DFT results

Na2PdNiH6 (P-3m1, trigonal) by DFT (r2SCAN) => density of states within about 0.2 eV of the Fermi level 0.117 states/eV per atom, shear modulus (Hill average) 14.85 GPa, Young's modulus (Hill average) 39.31 GPa, elastic constant C11 48.75 GPa, elastic constant C12 20.86 GPa, elastic constant C13 6.45 GPa
Ga6NP4As (P3m1, trigonal) by optPBE-vdW => volume 20.0 Å³/atom
Cr3Pd (Pm-3n, cubic), keeping the V3Pd lattice by AM05 (remark: doubtful) => density of states within about 0.2 eV of the Fermi level 1.678 states/eV per atom
MnAuZn6 (P4/mmm), spins alternating (110) planes by DFT (r2SCAN) (remark: doubtful: it includes the strain energy of another functional's geometry) => energy relative to the ferromagnetic start -25.08 meV per Mn atom